First-principles data

compound  symmetry  method  result
Y4AsP2S  P2/m  r²SCAN  Y 4d PDOS per atom integrated over occupied states 2.0; As 4s PDOS per atom integrated over occupied states 1.5; centroid of the occupied As 4s PDOS (EF = 0) -11.11 eV; As 4p PDOS per atom integrated over occupied states 4.0; centroid of the occupied As 4p PDOS (EF = 0) -2.94 eV; P 3p PDOS per atom integrated over occupied states 4.0
rhombohedral La2NiIr3  R-3m  r²SCAN  Ir 5d PDOS per atom integrated over occupied states 8.0; centroid of the occupied Ir 5d PDOS (EF = 0) -2.76 eV
tetragonal CsNa2VSe4  I-42m  r²SCAN+rVV10  Cs 5p PDOS per atom integrated over occupied states 6.0; occupied Cs 5p band center relative to the valence band maximum -7.52 eV; V 3d PDOS per atom integrated over occupied states 3.7; occupied V 3d band center relative to the valence band maximum -1.96 eV; Se 4p PDOS per atom integrated over occupied states 4.8; occupied Se 4p band center relative to the valence band maximum -1.48 eV
orthorhombic VRh  Cmmm  r²SCAN  V 3d PDOS per atom integrated over occupied states 3.8; centroid of the occupied V 3d PDOS (EF = 0) -2.07 eV; Rh 4d PDOS per atom integrated over occupied states 8.2; centroid of the occupied Rh 4d PDOS (EF = 0) -3.41 eV